Simulation summary

When wurtzite-type BeO with zinc substituted on 41.7% of the cation sites (σ = 0, single SQS configuration, Be28Zn20O48) is calculated with HSE (remark: not checked against measurements), the lattice parameter a is 2.925 Å and the c-axis lattice constant is 4.718 Å.
We ran GGA-PBEsol on Si-doped layered hexagonal Al0.67Sc0.33N with charge-compensating cation vacancies (Si on 6.25%, vacancies on 2.08% of cation sites), layers held flat (σ = 0, single SQS configuration, Al28Sc16Si3N48) (remark: not checked against measurements) and found that its lattice parameter a is 3.418 Å and its c-axis lattice constant is 4.283 Å.